Computed values

r2SCAN+rVV10 gives the (001) surface of Ba2SrAs2 (space group P21/c) an ionization potential of 2.24 eV.